Sr2La2Fe4O11 [Amm2, no. 38] by PBE+U -> net magnetic moment μ 0.00 μ_B/atom
ordered Cs0.5Rb0.5Au [P-3m1, no. 164] by DFT (PBE) -> theoretical E_gap 2.17 eV
ZnBe3MnS5 [P3m1, no. 156] by r2SCAN+rVV10 -> atomic volume 16.5 A^3/atom
SiH3Cl [Cmc21] by optB86b-vdW -> atomic volume 15.9 A^3/atom
LiAlV4O6 [P-31m, no. 162] by r2SCAN+U -> heat of formation -2.33 eV/atom
(PF3)(NH3) [Cm] by r2SCAN+D4 -> atomic volume 12.6 A^3/atom
Ta4Nb2As3 [Amm2, no. 38] by DFT (PBE) -> atomic volume 18.0 A^3/atom
CsFeCu3As2 [P-3m1] by r2SCAN+rVV10 (remark: the magnetic order is undecided) -> maximum local magnetic moment 2.85 μB, μ0M 0.26 T, absolute value of the spin polarization at EF 3 %, energetic preference for ferromagnetism over the lowest-lying alternative ordering 0.0 meV per magnetic atom
Hf9S [P-6m2], compare: mixture by RPBE against the same mixture -> RPBE formation energy with respect to the mixture of competing phases 23 meV atom⁻¹
ZrNiAl-type LaPtSn by DFT (PBE) -> heat of formation -1.07 eV/atom
CuPdO2 [Pmmm, no. 47] by r2SCAN meta-GGA -> mass density 7.19 g/cm^3, energy relative to competing phases 45 meV atom⁻¹, E_coh 4.08 eV/atom, total DOS at the Fermi energy 0.28 per eV per atom
LaPdBi [F-43m, no. 216] by r2SCAN+rVV10 -> shear modulus G 36 GPa, E 95 GPa; vs experiment: Young's modulus = 83 GPa (half-Heusler, polycrystal, spark plasma sintered, PEM)
KBiCdO4 [P2/m, no. 10], treated as non-magnetic by r2SCAN+rVV10 -> theoretical direct band gap 0.73 eV
NiNbO4 [I4_1md, no. 109] by r2SCAN meta-GGA -> atomic volume 10.6 A^3/atom
Mg3BiSb [P3m1, no. 156] by HSE06 hybrid DFT -> theoretical E_gap 0.43 eV
Sc2Cu2Be15 [C2/m] by DFT (PBE) -> shear modulus G 103 GPa, E 238 GPa